Computed values

At the HSE06 + SOC level, electrons in the conduction band of triclinic SrCaYBiO6 (P-1) shows a thermoelectric power (TEP) at room temperature with doping of 1e+18 per cubic centimetre of -462 μV K⁻¹, a thermoelectric power (TEP) at room temperature with doping of 1e+19 per cubic centimetre of -272 μV K⁻¹, a thermoelectric power (TEP) at room temperature with doping of 1e+20 per cubic centimetre of -127 μV K⁻¹ and a thermoelectric power (TEP) at room temperature with doping of 1e+21 per cubic centimetre of -53 μV K⁻¹.